* monoclinic AlSbI₆ in C2/m, no. 12: r2SCAN+rVV10 calculated minimum direct energy gap 2.22 eV, calculated E_g^SOC 1.99 eV